DFT results

Crystal & Symmetry & System & Theory & Remark & Surface energy [J/m²] & experiment \\
\hline
Ge2STe & Cm & (010) surface, 6.0 Å film & GGA-PBEsol & - & 0.43 & - \\
cubic RbBH4 & F-43m & (001) surface, 7.0 Å film & GGA-PBE & - & 0.09 & - \\
Ba2S3 & I41md & (110) surface, 6.5 Å film & PET-MAD-S 1.6+D3(BJ) (machine-learned potential) & - & 0.66 & - \\
hexagonal Y$_2$O$_3$ & P$\bar{3}$m1, No. 164 & (11$\bar{2}$0) face, film 7.3 angstroms in thickness & RPBE & - & 1.24 & Y2O3 (cubic, Ia-3): mean surface energy = 1.66 J/m² (surface enthalpy) \\
Rh & Fm-3m & (001) surface, 11.5 Å film & PET-MAD-S 1.6 (machine-learned potential) & - & 2.61 & - \\
ZnTe & P63mc & (10-10) surface, 7.4 Å film & MACE-MPA-0 (machine-learned potential) & - & 0.29 & ZnTe (F-43m): surface energy = 0.56 J/m² ((110) face, fracture energy, fracture experiments) \\
wurtzite GaP & P6$_3$mc, No. 186 & (10$\bar{1}$0) face, film 16.6 angstroms in thickness & PET-OMat-S (machine-learned potential) & - & 0.65 & GaP (F-43m): surface energy = 2.6 J/m² (single crystal, (100) face, indentation bend fracture) \\
HfNbCN & P3m1 & (11-20) surface, 9.3 Å film & GGA-PBE & doubtful: it includes the strain energy of another functional's geometry & 3.12 & - \\
tetragonal SrTiO$_3$ & - & (100) face, film 11.0 angstroms in thickness & LDA & doubtful: it includes the strain energy of another functional's geometry & 1.27 & - \\
Cd1 Pb1 Se1 Te1 & R3m, No. 160 & (11$\bar{2}$0) face, film 6.5 angstroms in thickness & WC & doubtful: it includes the strain energy of another functional's geometry & 0.29 & - \\
GaAlP2 & P3m1 & (11-20) surface, 3.8 Å film & GGA-PBEsol & - & 0.73 & - \\
Al1 Hf3 N1 & Cmcm, No. 63 & (110) face, film 9.5 angstroms in thickness & GGA-PBEsol & - & 2.47 & - \\